First-principles data

Calculations on δ-B3LaO6 with DFT (r2SCAN) yield a formation energy of -2.98 eV per atom.

With r2SCAN+U, we obtain for MgV2O5 (space group Cmcm) a magnetic moment of 0.00 μB per atom.

With DFT (r2SCAN), we obtain for Nb6C5O2 (space group R-3m) a formation energy of -1.08 eV per atom.

Calculations on AsTa2 (space group P4/nmm) with r2SCAN+rVV10 yield a volume of 17.5 Å³ per atom.

With DFT (r2SCAN), we obtain for NbAl4 (space group Cmcm) a spin polarisation of the current, negative for the minority spin of 0.00 %, a lowest plasma frequency of any direction of 3.11 eV, a highest plasma frequency of any direction of 3.93 eV, a resistivity times mean free path of 18.1 10⁻¹⁶ Ω m², a resistivity times mean free path, along the best axis of 14.9 10⁻¹⁶ Ω m² and a resistivity times mean free path, along the worst axis of 21.6 10⁻¹⁶ Ω m².

Calculations on Al4Ge2RhSr (space group P4/mmm) with DFT (r2SCAN) yield a shear modulus of 55 GPa and a Young's modulus of 136 GPa.

With r2SCAN+U, we obtain for O4Ti3 (space group Cmc2_1) a calculated band gap of 0.74 eV.

Calculations on ordered Zr0.75Ti0.25O2 (space group P2_1) with r2SCAN+rVV10 yield a density of 5.53 g/cm³.

With DFT (r2SCAN), we obtain for Ge2LiSe4Y (space group Cm) a formation energy of -1.05 eV per atom.

Calculations on K4Pd2PoSSe2 (space group Pmm2) with vdW-DF-cx yield a magnetic moment of 0.00 μB per atom.

With DFT (r2SCAN), we obtain for Sc3O4F (space group Cmcm) a shear modulus of 55 GPa and a Young's modulus of 145 GPa.

With DFT (r2SCAN), we obtain for Ba2GeP4 (space group I-42d) a formation energy of -0.87 eV per atom.

Calculations on O4Rh2Sr (space group Pnma) (element: Sr) with harmonic phonons in HSE06 (as a correction to r2SCAN's) yield a root-mean-square displacement of Sr along one axis at 0 K by HSE06 of 0.0357 Å and a root-mean-square displacement of Sr along one axis at 298 K by HSE06 of 0.065 Å.

Calculations on AsK2LiO4 (space group P2_12_12_1) with DFT (PBEsol) yield a formation energy of -1.82 eV per atom.

With DFT (r2SCAN), we obtain for Li2MgCdP2 (space group P-4m2) a shear modulus of 43 GPa and a Young's modulus of 104 GPa.

Calculations on ordered Ag4Br0.5Cl0.5 (space group P4/nmm) with rev-vdW-DF2 yield a formation energy of -0.13 eV per atom.

Calculations on Bi2O12Sr2Ti3Zn (space group Cm) with DFT (r2SCAN) yield a bulk modulus of 68 GPa.

With DFT (r2SCAN), we obtain for TlLaIn4I4Br4 (space group I-4) a formation energy of -1.05 eV per atom.

With hybrid DFT (HSE06), we obtain for Al13FN2O26Zn4 (space group P-1) a calculated least direct gap of 3.25 eV.

Calculations on Ca3YO4 (space group R-3m) with DFT (r2SCAN) yield a formation energy of -3.16 eV per atom.

With HSE06+D3, we obtain for WMo3Se8 (space group P63/mmc) a calculated least direct gap of 1.51 eV, a density of 8.09 g/cm³ and an energy above competing phases of -1 meV/atom.

Calculations on AgBi3O6 (space group P2_1/c) (temperature: 300) with Boltzmann equation in PET-MAD, on a structure that the potential relaxed and DFT didn't yield a mean width of the phonons, as a share of their frequency, at 300 K by the Boltzmann equation in a learned potential of 12.96 %.

With DFT (r2SCAN), we obtain for CaGe (space group Cmcm) a formation energy of -0.76 eV per atom.

With r2SCAN+rVV10, we obtain for GeNaS (space group P-3m1) a bulk modulus of 35 GPa.